DFT results

Compound, Functional, q_Hirshfeld(Ir) in the product [e]
formation of IrH(CH2CHCH2)(SiH3)(CO)2 from Ir(CH2CHCH2)(CO)2 and SiH4 by gas-phase oxidative addition, ωB97X-D3(BJ), 0.05